[HSE06] In₃AlAs₄ [P4̄3m], silver dopant on an aluminum site (Ag_{Al}), an ordered alloy, with the pure elements as reservoirs (remark: not converged with the cell's size; not checked against measurements): formation energy E_f of the defect with charge 0 for a Fermi level at the top of the valence band = 3.31 eV
[r2SCAN+rVV10] a-InGaZnO₄ terminated by OH at an areal density of 6.9 nm⁻², band of the Ga-O stretch of OH bonded to Ga (mixed with the bend of OH bonded to two Zn; the lower in wavenumber of 2 such; 2 modes per cell) at the reacting site before the step O-H* + HfCl4 → O-HfCl3* + HCl, 1.2 nm² cell (remark: not checked against measurements; one small patch, and a learned potential made the glass): IR intensity per cell with the field normal to the surface = 25 km/mol
[RPBE on rescaled r2SCAN geometries] IrSi [Pnma], suspended 1.07 nm diameter [001]-oriented nanowire, 40 atoms per repeat, as Ir20Si20 (remark: not checked against measurements): E − E_bulk per atom at 0 K = 0.637 eV atom⁻¹, excess energy normalized by the nominal surface area at 0 K = 1.90 J m-2
[HSE06] Nb adatom defect in free-standing monolayer WSe₂ (2H phase) (remark: the same atoms are lower as another defect; such sites, shapes and spins missed their lab check): Δz of Nb above the outermost atomic plane (q = +1) = 1.69 angstrom, Bader (QTAIM) charge of the Nb atom, q = +1 = 0.91 e, net spin magnetic moment (q = 0) = 5 μ_B, distance from Nb to the nearest Se atom, charge state q = 0 = 2.53 angstrom, Δz of Nb above the outermost atomic plane (q = 0) = 1.55 angstrom, Bader (QTAIM) charge of the Nb atom, q = 0 = 0.76 e
[r2SCAN+rVV10] bulk crystalline PbF₂ [Fm-3m], etch reaction PbF2(s) + HCOOH(g) → PbF(HCOO)(g) + HF(g): energy of the overall reaction per atom removed = 2.28 eV
[ωB97M-V//PBE0-D3(BJ)] gas-phase reaction WOCl4(AsH3) → WOCl4 + AsH3 (remark: this method missed its lab check): ΔG (298 K, 1 bar) = -10 kJ mol⁻¹, ΔG (500 K, 1 bar) = -40 kJ mol⁻¹
[r2SCAN+rVV10] antipolar o-Hf₀.₇₅Zr₀.₂₅O₂ (Pbca) with 12.5% Ga cation substitution compensated by 3.12% vacancies on the O sublattice, stress-free, one quasi-random Hf21Zr7Ga4O62 cell: effective coordination number of O = 3.4, average length of bonds to O = 2.109 angstrom
[r2SCAN+rVV10] hydroxylated β-Ga₂O₃(010) (5.8 terminal + 5.8 bridging OH per nm²) with adsorbed HCOOH, coverage 0.73 per nm², reacted: split into CHO2 (on Ga) and H (on O), 1 O-H bond opened (remark: not checked against measurements; other products may be lower): reactive chemisorption energy, gas-phase reference (negative = exothermic) = -1.42 eV
[rev-vdW-DF2] Ti(CH3NCH2)(N(CH3)2)2Cp adsorbed on Si-terminated TiSi(210) (axes b < c < a) (remark: some starts fell apart, so it may be short-lived): nearest-neighbour Ti_ads–Si_surf distance = 2.69 angstrom, nearest-neighbour C_ads–Ti_surf distance = 2.28 angstrom, nearest-neighbour H_ads–Ti_surf distance = 2.11 angstrom, longest titanium-nitrogen bond length in the adsorbate = 2.57 angstrom
[r2SCAN+rVV10] hydrogen-terminated Ge(001)-2×1 surface, reaction CH3(g) + H* → CH4(g) (abstraction by a radical) at a surface Ge atom, 2.56 nm² cell: zero-point correction to Ea from the adsorbed state = 0.00 eV, zero-point correction to ETS, with the separated reactants as the zero of energy = 0.04 eV, zero-point energy correction to the adsorption energy before reaction = 0.04 eV, ZPE contribution to the overall reaction energy, with reactants and products both at infinite separation = 0.20 eV
[dielectric-dependent range-separated hybrid r2SCAN] single Sn adatom on a freestanding 1T-PtSe₂ monolayer: lowest-energy charge state for a mid-gap Fermi level = 0.00 e, largest stable q (signed) = 2 e, lowest stable charge state = -1 e
[HSE06 on r2SCAN geometries] amorphous oxide of In and Ga in the atomic ratio 1:5, O atom (bonded to 3 Ga; 3.62 Å from the defect) at interstitial H (charge -1; as a hydroxyl; nearest metals Ga at 2.4 Å, Ga at 2.5 Å, In at 2.6 Å, Ga at 3.0 Å and Ga at 3.1 Å) (remark: such values missed their lab check; a learned potential made the glass; metals trap two of the electrons, and in HSE06 such forms are almost never as stable as charge +1): C_Q (e²qQ/h) of ¹⁷O = 4.74 MHz
[r2SCAN-D4/SMD//B3LYP-D4] cleavage of the Si-H bond of Si(GeH₃)₃-H (a cluster model of SiGe) by HF₂⁻ with NH₄⁺ in aqueous solution, 3 further explicit waters, etchant at 1 mol/L, its parts already together, associative path (remark: this method missed its lab check): ΔG(separated reactants → reactant complex) at 25 °C = 25.2 kJ mol⁻¹, ΔGIM relative to the sum of the isolated reactants (adduct intermediate, T = 25 °C) = 64.1 kJ mol⁻¹, G_rel of the second TS (Si–H bond rupture with H transfer, 25 °C, zero at the isolated reactants) = 79.3 kJ mol⁻¹, G(product complex) − G(separated reactants) at 25 °C = -25.1 kJ mol⁻¹
[HSE06] oxygen-vacancy–nitrogen complex near the interface of an amorphous SiO₂ film on amorphous InGaZnO₄, 3.3 Å into the amorphous InGaZnO4 from interface 1 (remark: one site in one model; the passivant doesn't stay bonded at the defect): spin-only total magnetic moment of the supercell, charge state +5 = 0.00 μ_B, nearest-neighbour distance of the N atom (N–O), q = +5 = 1.218 angstrom, IAO charge of the N atom, charge state +5 = 0.34 e
[HSE06] 4H-SiC [P63mc], interstitial Rh, 4H polytype, charge 0, spin 1/2, about C1 symmetry, nucleus: Si with 4 C at 1.78 to 1.89 Å, 5.3 Å from the atom with the most spin (remark: the isotropic part lacks core polarization): weakest principal silicon-29 hyperfine coupling = -16.6 MHz, median-magnitude eigenvalue of A(²⁹Si) = -16.7 MHz, largest-magnitude principal value of the ²⁹Si hyperfine tensor = -24.3 MHz
[transition-state theory on PBEsol with r2SCAN+rVV10's prefactor] single Co adatom on Cu(111) with Bi in a quarter of its top layer (remark: not checked against measurements; the added element's arrangement is assumed): surface-diffusion hop rate per path, lowest-barrier direction, 25 °C = 5100 s⁻¹, surface-diffusion hop rate per path, lowest-barrier direction, 100 °C = 290000 s⁻¹, surface-diffusion hop rate per path, lowest-barrier direction, 250 °C = 2.8e+07 s⁻¹, surface-diffusion hop rate per path, lowest-barrier direction, 400 °C = 3.6e+08 s⁻¹